[r²SCAN+D3(BJ)] HfZr₆N₇ [C2/m], neutral Hf on the Zr site (site 3 of 3), 28-atom cell: mean density of states in a window of roughly ±0.4 eV centred on E_F = 0.301 states/eV per atom
[WC] beta-Ti3Au [Pm-3n], Ir substituting for Au, 1 in 8: mean density of states in a window of roughly ±0.4 eV centred on E_F = 1.151 states/eV per atom
[DFT-PBEsol] Ruddlesden–Popper Sr₃V₂O₇, substitutional Sc impurity at the Sr site (9-fold site), 1 in 12: mean density of states in a window of roughly ±0.4 eV centred on E_F = 0.302 states/eV per atom, cell spin magnetic moment = 0.033 μB, maximum atom-resolved spin moment = 0.356 μB
[HISS] Y₈GaGe₃Te₄ [R3̄m], neutral Y monovacancy (next to 3 Ge and 3 Te), 32-atom cell: mean density of states in a window of roughly ±0.4 eV centred on E_F = 0.395 states/eV per atom